Simulation summary

| Compound | Space group | Case | Method | Result |
|---|---|---|---|---|
| Rb3NbO4 | I-42m | - | GW (G0W0@PBEsol) | calculated energy band gap 5.03 eV |
| MgZn2SeTe2 | #156 | - | r²SCAN | E_f -0.78 eV atom⁻¹ |
| Ba2IrCoCd4 | Amm2 | - | MS1 | calculated energy band gap 0.00 eV |
| Hf8Cr intermetallic | #139 | on the lattice of Nb8Cr | HSE06 | calculated energy band gap 0.00 eV |